Within r2SCAN meta-GGA, the (11-20) facet of Nb₄NiInC₂ [P-6m2] (6.2 Å film) is found to have a vacuum work function of 3.54 eV.
In4Ga3N7 [I-4m2] was studied in r2SCAN meta-GGA, where its lattice constant a equals 3.368 Å and its lattice constant c equals 33.74 Å.
Within r2SCAN meta-GGA, neutral V_W (site 1 of 3) in TaW₃Mo₃N₇ [Cm] (42-atom cell) is found to have an electronic density of states near the Fermi level (within about 0.4 eV) of 0.390 states/eV per atom.
Within HSE06 hybrid DFT, the (100) facet of LuCo₂Ge₂ [I4/mmm] (3.9 Å film) (remark: doubtful: it includes the strain energy of another functional's geometry) is found to have a surface formation energy of 1.91 J/m2.
Within optB88-vdW, Ta₄SnC₂As [P-6m2] is found to have an electronic density of states near the Fermi level (within about 0.4 eV) of 0.392 states/eV per atom.
Within r2SCAN meta-GGA, Zn substituting for Au in Sc4Ir2Au [R-3m] (1 in 4) is found to have a lattice constant a of 4.589 Å, a lattice constant c of 22.09 Å, an average distance from the impurity site to the 14 nearest atoms of 2.994 Å and a change in average atomic volume of -0.273 %.
TlSe-type In₀.₅Ga₀.₅Te was studied in HSE06 hybrid DFT, where its computed largest gap near E_F equals 0.235 eV and its computed electronic gap between occupied and empty levels equals 0.235 eV.
Rh_Cu (site 2 of 2) in kesterite-type CZTSe (1 in 10) was studied in GAM (remark: doubtful), where its energy of substitution equals 1.30 eV.
Mn₅FeCo₄ [P4/mmm] was studied in r2SCAN meta-GGA (remark: doubtful), where its electronic density of states near the Fermi level (within about 0.2 eV) equals 0.683 states/eV per atom, its electron spin polarization in an energy window around E_F equals 83.39 % and its largest single-site spin moment (m_max) equals 3.252 μ_B.
The (110) facet of Ni₃Te₂Se₄ [C2/m] (3.6 Å film) was studied in DFT (PBEsol) (remark: doubtful: the average over energy may be far from the value at the Fermi level itself, and can even change the other way), where its electronic density of states near the Fermi level (within about 0.2 eV) equals 0.607 states/eV per atom.
The (0001) surface of VSn2 [P6222] (7.3 Å film) was studied in HSE06 hybrid DFT (remark: doubtful: it includes the strain energy of another functional's geometry), where its surface formation energy equals 0.42 J/m2.
Ag₈In₃ [C2/m] was studied in HISS, where its computed E_gap equals 0.00 eV.